Hf4Ru3Co (Pmmm) by DFT (r2SCAN) => net magnetic moment 0.16 μB/atom
intermetallic Ti5MoRu4 (P4/mmm, no. 123), under +4.5% shear between [001] and [110] by hybrid DFT (HSE06) => theoretical band gap 0.00 eV
RbTaP2O8 (C2/m) by hybrid DFT (HSE06) => lattice constant a 8.770 Å, lattice constant b 5.219 Å, lattice constant c 8.593 Å, density 3.856 g/cm³, mean distance to the nearest neighbour 1.682 Å, β of the conventional cell 92.32 °
lead tin titanium oxide Pb2SnTiO6 (P4/mmm, no. 123) by GW (G₀W₀@HSE06) => onset of strong absorption (10 per μm) 4.965 eV, reflectance at 589 nm 16.61 %, refractive index at 589 nm 2.376, extinction coefficient at 589 nm 0.000, refractive index at 193 nm 2.683, extinction coefficient at 193 nm 1.229
Cu2V2Se3S3 (Pm), -0.75% uniaxial strain along [001] by r2SCAN+D3(BJ) => lattice constant a 6.544 Å, lattice constant b 3.293 Å, lattice constant c 8.810 Å, density 5.269 g/cm³, mean distance to the nearest neighbour 2.357 Å, shortest distance from S to its first shell of neighbours 2.287 Å
calcium carbodiimide (CaCN2) (P63/mmc, no. 194) by DD-PBE0 => theoretical smallest direct gap 5.872 eV
KLaTa2O6 (Fm-3m) by DFT-PBEsol => density of states within about 0.2 eV of the Fermi level 0.286 states/eV per atom
intermetallic VPtAl (P63/mmc, no. 194), collinear AFM, moments changing sign from one (10-10) plane to the next by DFT-PBEsol => density 10.71 g/cm³, mean distance to the nearest neighbour 2.535 Å
lithium silicide Li8Si (I4/mmm, no. 139) by DFT (r2SCAN) (remark: doubtful) => volume 17.3 Å³/atom
W2PbSnZn2O12 (P-3, no. 147) by DFT-PBEsol => density 8.099 g/cm³, mean distance to the nearest neighbour 1.962 Å, lattice constant a 5.125 Å, lattice constant c 9.159 Å, mean distance from the Pb site to its 6 nearest neighbours 2.196 Å
InBSb2 (P3m1, no. 156) by hybrid DFT (HSE06) (remark: doubtful: it includes the strain energy of another functional's geometry) => formation energy 0.32 eV/atom
aluminum orthoniobate (AlNbO4) (Cmcm, no. 63) by HSE06+BSE => binding energy of the lowest direct exciton 1.044 eV, energy of the lowest bright exciton 4.587 eV, refractive index at 589 nm with excitons 1.974
lead magnesium selenide PbMgSe2 (R-3m, no. 166), P-1 site ordering, fraction of unlike pairs = 50% by DFT (r2SCAN) => formation energy -1.02 eV/atom
SnTeS4 (P-1, no. 2), under biaxial strain of +1% in the (100) plane, other dimensions fixed by SevenNet-l3i5+D3(BJ) (machine-learned potential) => energy relative to the unstrained cell 1.140 meV/atom, mean in-plane stress, positive in tension 0.751 GPa
yttrium copper selenide YCuSe2 (C2/m, no. 12) by DFT-PBEsol => lowest optical phonon at the zone centre (negative if imaginary) 71.25 cm⁻¹
NbPtNi2Al4 (R3m) by DFT (r2SCAN) => theoretical band gap 0.00 eV